Calculated properties

Ca3Pb5Br16 (space group Cm) / r2SCAN+rVV10 / mean Bader charge (Ca): 1.56 e / mean Bader charge (Pb): 1.20 e / mean Bader charge (Br): -0.67 e
Ni5AlSe8 (space group F-43m) / r2SCAN / mean Bader charge (Ni): 0.59 e / mean Bader charge (Al): 2.19 e / mean Bader charge (Se): -0.65 e
Rb2NaScF6 (space group Fm-3m) / r2SCAN / mean Bader charge (Rb): 0.91 e / mean Bader charge (Na): 0.90 e / mean Bader charge (Sc): 2.22 e / mean Bader charge (F): -0.82 e
Sc4Ru2ZnGa (space group R-3m) / r2SCAN / mean Bader charge (Sc): 1.49 e / mean Bader charge (Ru): -1.94 e / mean Bader charge (Zn): -0.92 e / mean Bader charge (Ga): -1.16 e
Cr7TiO12 (space group P1) / r2SCAN+U / mean Bader charge (Cr): 1.86 e / mean Bader charge (Ti): 2.08 e / mean Bader charge (O): -1.26 e
antimony sulfide (Sb2S3) (space group P-1) / r2SCAN+rVV10 / mean Bader charge (Sb): 1.23 e / mean Bader charge (S): -0.82 e
Ca5Ga2N4 (space group Cmce) / r2SCAN / mean Bader charge (Ca): 1.39 e / mean Bader charge (Ga): 0.41 e / mean Bader charge (N): -1.88 e
Ti4C2AsSe (space group P-6m2) / r2SCAN / mean Bader charge (Ti): 1.61 e / mean Bader charge (C): -2.04 e / mean Bader charge (As): -1.20 e / mean Bader charge (Se): -1.17 e
C14H13AgBF4N5 (space group P-1) / r2SCAN+rVV10 / mean Bader charge (Ag): 0.61 e / mean Bader charge (B): 2.51 e / mean Bader charge (C): 0.32 e / mean Bader charge (N): -1.13 e / mean Bader charge (H): 0.12 e / mean Bader charge (F): -0.87 e
C12H18FeO6Sn (space group P-1) / r2SCAN+rVV10 / mean Bader charge (Fe): 0.64 e / mean Bader charge (Sn): 1.67 e / mean Bader charge (H): 0.02 e / mean Bader charge (C): 0.38 e / mean Bader charge (O): -1.20 e
C16H12O11U (space group P-1) / r2SCAN+rVV10 / mean Bader charge (U): 3.11 e / mean Bader charge (H): 0.29 e / mean Bader charge (C): 0.40 e / mean Bader charge (O): -1.19 e
TlSnSbBr6 (space group P4_2nm) / r2SCAN+rVV10 / mean Bader charge (Tl): 0.70 e / mean Bader charge (Sn): 1.22 e / mean Bader charge (Sb): 1.43 e / mean Bader charge (Br): -0.56 e
LaAu2GeSi (space group I4mm) / r2SCAN / mean Bader charge (La): 1.62 e / mean Bader charge (Au): -0.81 e / mean Bader charge (Ge): -0.32 e / mean Bader charge (Si): 0.32 e
ordered LaNiAs0.5P0.5 (space group P-6m2) / r2SCAN / mean Bader charge (La): 1.55 e / mean Bader charge (Ni): -0.35 e / mean Bader charge (As): -1.13 e / mean Bader charge (P): -1.27 e
MgRu4Sn3 (space group I4/mmm) / r2SCAN / mean Bader charge (Mg): 1.62 e / mean Bader charge (Ru): -0.85 e / mean Bader charge (Sn): 0.59 e
Pd2AgAu3 (space group P4/mmm) / r2SCAN / mean Bader charge (Pd): 0.07 e / mean Bader charge (Ag): 0.23 e / mean Bader charge (Au): -0.12 e
Na3YIn2O6 (space group C2/m) / r2SCAN / mean Bader charge (Na): 0.87 e / mean Bader charge (Y): 2.19 e / mean Bader charge (In): 1.86 e / mean Bader charge (O): -1.42 e
Magnéli phase V5O9 (space group P-1) / r2SCAN+U / mean Bader charge (V): 2.11 e / mean Bader charge (O): -1.17 e
ordered SrHf0.25Ti0.75O3 (space group Cmmm) / r2SCAN / mean Bader charge (Sr): 1.63 e / mean Bader charge (Hf): 2.67 e / mean Bader charge (Ti): 2.34 e / mean Bader charge (O): -1.35 e
ordered AgI0.5Br0.25Cl0.25 (space group I-42m) / r2SCAN+rVV10 / mean Bader charge (Ag): 0.45 e / mean Bader charge (I): -0.34 e / mean Bader charge (Br): -0.52 e / mean Bader charge (Cl): -0.61 e
Hf3VIn2C2 (space group P3m1) / r2SCAN / mean Bader charge (Hf): 1.60 e / mean Bader charge (V): 1.19 e / mean Bader charge (In): -0.82 e / mean Bader charge (C): -2.18 e
SnTaO3 (space group C2) / r2SCAN / mean Bader charge (Sn): 0.78 e / mean Bader charge (Ta): 2.99 e / mean Bader charge (O): -1.26 e
Nd5Co19B6 (space group P6/mmm) / r2SCAN / mean Bader charge (Nd): 1.43 e / mean Bader charge (Co): -0.21 e / mean Bader charge (B): -0.52 e
YRhSn (space group Pnma) / r2SCAN / mean Bader charge (Y): 1.67 e / mean Bader charge (Rh): -1.46 e / mean Bader charge (Sn): -0.21 e
BaRuZn2Ga (space group P4/mmm) / r2SCAN / mean Bader charge (Ba): 1.29 e / mean Bader charge (Ru): -1.01 e / mean Bader charge (Zn): -0.09 e / mean Bader charge (Ga): -0.09 e
ZrCr2Al4 (space group I4/mmm) / r2SCAN / mean Bader charge (Zr): 1.07 e / mean Bader charge (Cr): -0.13 e / mean Bader charge (Al): -0.21 e
Cu2O(AsO4) (space group Pc) / r2SCAN / mean Bader charge (Cu): 1.36 e / mean Bader charge (As): 2.81 e / mean Bader charge (O): -1.10 e
La2Al3Ge4 (space group Cmce) / r2SCAN / mean Bader charge (La): 1.42 e / mean Bader charge (Al): 1.33 e / mean Bader charge (Ge): -1.70 e
CaNiPdAs2 (space group I-4m2) / r2SCAN / mean Bader charge (Ca): 1.43 e / mean Bader charge (Ni): 0.01 e / mean Bader charge (Pd): -0.41 e / mean Bader charge (As): -0.52 e
Hf2NiP2 (space group P6_3/mmc) / r2SCAN / mean Bader charge (Hf): 1.77 e / mean Bader charge (Ni): -0.49 e / mean Bader charge (P): -1.53 e
Cs2AgCuCl4 (space group Fddd) / r2SCAN+rVV10 / mean Bader charge (Cs): 0.87 e / mean Bader charge (Ag): 0.48 e / mean Bader charge (Cu): 0.61 e / mean Bader charge (Cl): -0.71 e
NiPdCl6 (space group P-31c) / r2SCAN+U+rVV10 / mean Bader charge (Ni): 1.16 e / mean Bader charge (Pd): 1.03 e / mean Bader charge (Cl): -0.37 e